{"compound": "amorphous Si₃N₄ surface with 4.3 NH₂ and 4.3 NH groups per nm²", "system": "surface N atom (bonded to 3 H and Si; donating an H bond to F, donating 2 H bonds to N; 0.9 Å below the adsorbate-free surface's top heavy atom) beside reacted MoF6 (split into F5Mo (on N) and F (on Si)), 0.86 nm⁻² coverage", "method": "r²SCAN on r²SCAN+rVV10 geometries", "remark": "one small patch, and a learned potential made the glass; the surface is metastable, as it has a lower form; other products may be lower", "Bader charge of N (ground state) [e]": -1.53, "Bader charge of N (with the core hole, counting its charge) [e]": -1.49}
{"compound": "α-cristobalite SiO₂ (101) with silanol number αOH = 4.9 nm⁻² (single silanols)", "system": "N atom (in H4NSi; bonded to 2 H and Si; accepting an H bond from O) of the adsorbed product of the step O-SiH2(NEt2)* + NH3 → O-SiH2(NH2)* + HNEt2 (earlier: SiH2(NEt2)2 binds at O-H and loses NEt2 as HNEt2), 0.61 nm⁻² coverage", "method": "r²SCAN on r²SCAN+rVV10 geometries", "remark": "the product may have lower forms", "Bader charge of N (ground state) [e]": -1.61, "Bader charge of N (with the core hole, counting its charge) [e]": -1.41, "adsorbate's gain of Bader electrons with the core hole (which overstates the charge transfer)": 0.14}